Computed values

(1 0 0) FrGaP surface [Immm, orthorhombic], 3.9 Å film; HSE06; computed band gap 2.16 eV
Cs2BaCd2S4 [C2/m, monoclinic]; HSE06; computed band gap 2.86 eV
(0 1 0) Pb3SSe2 surface [P21/m, monoclinic], 8.5 Å film; HSEsol; computed band gap 1.75 eV
(1 0 0) Cs2AgAuCl2Br4 surface [I4/mmm, tetragonal], 3.8 Å film; HSEsol; computed band gap 2.15 eV
SrHI (strontium hydride iodide) [P4/nmm, tetragonal]; HISS; computed band gap 4.72 eV
CrGe2 [Pnma, orthorhombic]; HSE06; computed band gap 0.00 eV
(0 0 1) Pt7Ag4 surface [C2/m, monoclinic], 20.1 Å film; SG4; computed band gap 0.00 eV
(0 0 1) YWN3 surface [C2/c, monoclinic], 5.8 Å film; HSE06; computed band gap 2.75 eV
Sc4CoNi3 [P4/mmm], (110) surface, 11.0 Å film; PBEsol; computed band gap 0.00 eV
(1 0 1) ordered Ta0.2Nb0.8Mn surface [P4/mmm, tetragonal], 5.9 Å film; N12; computed band gap 0.00 eV
CdZn2HgSe3Te [Cm, monoclinic]; SCAN0; computed band gap 1.96 eV
(0001) Ag2ZrCl6 surface [R-3, rhombohedral], 11.7 Å film; TASK; computed band gap 3.34 eV